monoclinic KGd(CO3)2 (space group C2/c) was studied in DFT-r2SCAN, where its electrons per atom (filled shells, C 2p) equals 1.4, its band centre from the valence band top (filled shells, C 2p) equals -5.91 eV, its electrons per atom (filled shells, O 2p) equals 4.7 and its band centre from the valence band top (filled shells, O 2p) equals -3.07 eV.